First-principles data

Q: What does r2SCAN+rVV10 give for a (111)-oriented PbLu2Te4 surface [P2/m, #10]?
A: The surface energy is 0.4 J/m2.

Q: What does r2SCAN+rVV10 give for a (101)-oriented Ca2Bi surface [I4/mmm, #139]?
A: The surface energy is 0.7 J/m2.